Computed values

| Crystal | Space group | Case | Functional | Remark | Energy of substitution [eV] |
|---|---|---|---|---|---|
| V$_{2}$Pt$_{2}$SSe$_{7}$ | Pm | I$_\text{Se}$ (site 2 of 7), 1/14 substitution | PET-OMat-S (machine-learned potential) | doubtful: it includes the strain energy of another functional's geometry | 0.21 |